According to PBEsol+D3(BJ), orthorhombic AgCuLiPS₄ (No. 39) (remark: doubtful: it includes the strain energy of another functional's geometry) has an energy of mixing from Ag2CuPS4 and Li2CuPS4 in the Aem2 structure of -1.151 meV/atom.